Simulation summary

| crystal | symmetry | case | method | remark | surface energy [J/m²] | expt. |
|---|---|---|---|---|---|---|
| SrZrO2(11-20) slab | R3m | 5.5 Å film | r2SCAN | - | 0.5 | - |
| Li2GeO3(100) slab | Cmc21 | 14.5 Å film | r2SCAN | - | 0.7 | - |
| CoNi2Si6(001) slab | Immm | 22.6 Å film | PET-OMat-S (machine-learned potential) | - | 1.3 | - |
| ZrN(10-10) slab | P63/mmc | 8.2 Å film | PET-OMAD-S (machine-learned potential) | - | 1.7 | - |
| ordered PbS0.8Te0.2(010) slab | C2/m | 6.5 Å film | r2SCAN | doubtful: it includes the strain energy of another functional's geometry | 0.5 | - |
| stishovite (SiO2) | - | (100) surface, 8.5 Å film | SevenNet-0 (machine-learned potential) | - | 1.1 | SiO2 (phase not stated): mean surface energy = 0.287 J/m² |
| SrHf5(110) slab | P2/m | 8.3 Å film | PBEsol | - | 1.2 | - |
| ordered Sn0.5Si0.5O2(100) slab | P-421m | 6.7 Å film | PET-OMat-S (machine-learned potential) | - | 0.8 | - |
| Ga3AsSb2(11-20) slab | P3m1 | 6.3 Å film | PET-OMat-S (machine-learned potential) | - | 0.5 | - |
| AlB2-type MgB2 | P6/mmm | (11-20) surface, 7.7 Å film | PBEsol | doubtful: it includes the strain energy of another functional's geometry | 2.6 | - |
| LaRu2Si2 | I4/mmm | (101) surface, 7.8 Å film | SevenNet-l3i5 (machine-learned potential) | - | 1.9 | - |
| MnP-type WP | Pnma | (100) surface, 8.6 Å film | PBEsol | doubtful: it includes the strain energy of another functional's geometry | 2.5 | - |
| MgSiO3(100) slab | C2/m | 20.8 Å film | MACE-MPA-0 (machine-learned potential) | - | 0.9 | - |
| PdMg3(111) slab | Pm-3m | 7.2 Å film | SevenNet-0 (machine-learned potential) | - | 0.7 | - |
| wurtzite ZnTe(10-10) slab | - | 7.4 Å film | PBE+D3(BJ) | doubtful: it includes the strain energy of another functional's geometry | 0.5 | ZnTe (F-43m): surface energy = 0.56 J/m² ((110) face, fracture energy, fracture experiments) |
| ZnPb(110) slab | Pm-3m | 15.5 Å film | WC | - | 0.6 | - |
| BaSn(100) slab | Cmcm | 10.7 Å film | PBEsol | - | 0.7 | - |
| orthorhombic CaCl2(010) slab | Pnnm | 9.7 Å film | PBE | - | 0.2 | - |
| CdSb(010) slab | Pbca | 4.1 Å film | LDA | - | 0.4 | - |
| Ge2Sb2Te5 | Cm | (010) surface, 9.0 Å film | PBEsol | - | 0.3 | - |
| B1 LiF(110) slab | - | 10.1 Å film | PBE+D3(BJ) | doubtful: it includes the strain energy of another functional's geometry | 1.1 | LiF (Fm-3m): surface energy = 0.34 J/m² (single crystal) |
| BeHg2Zn | P21 | (001) surface, 12.6 Å film | PBE+D3(BJ) | doubtful: it includes the strain energy of another functional's geometry | 0.9 | - |
| Ru2Ir(100) slab | Immm | 9.5 Å film | MACE-MPA-0 (machine-learned potential) | - | 3.0 | - |
| ordered Sn0.5Ge0.5O2(001) slab | P2/c | 5.1 Å film | MACE-MPA-0 (machine-learned potential) | - | 0.9 | - |